{"compound": "Li₄RhH₄", "space_group": "I4/m, tetragonal", "system": "point defect N_H, 1/16 substitution", "method": "AM05", "remark": "doubtful: it includes the strain energy of another functional's geometry", "substitution energy [eV]": 0.1}
{"compound": "Hf2GaSb3", "space_group": "P-4m2", "system": "Ge substituting for Ga, 1 in 4", "method": "PBE", "remark": "doubtful: it includes the strain energy of another functional's geometry", "substitution energy [eV]": 0.1}
{"compound": "Au₃CuIn₂", "space_group": "P4mm, tetragonal", "system": "point defect Ag_Au (next to 1 Au, 4 Cu and 5 In), 1/12 substitution", "method": "r²SCAN", "substitution energy [eV]": 0.4}
{"compound": "Ga3AlN3As", "space_group": "P3m1", "system": "O substituting for N (site 3 of 3), 1 in 12", "method": "LDA", "remark": "doubtful: it includes the strain energy of another functional's geometry", "substitution energy [eV]": -0.8}